optB88-vdW predicts that tetragonal LaIr2Ge2(100) (P4/nmm) (6.4 Å thick film) has an average DOS within approximately ±0.2 eV of the Fermi level of 0.528 states/eV per atom.
SCAN+rVV10 gives trigonal Zr2TaC2N (P3m1) an average DOS within approximately ±0.4 eV of the Fermi level of 0.266 states/eV per atom.
rVV10 gives Al substituting for C in CuC2N3 (Cmcm) (1 in 12) a total spin moment ms of the cell of 1 μ_B and a highest spin magnetic moment among all atomic sites of 0.221 μ_B.
MACE-MPA-0 (machine-learned potential) predicts that MgHgO2 (C2/c) (remark: without LO-TO splitting) has a top zone-centre optical mode of 619 1/cm.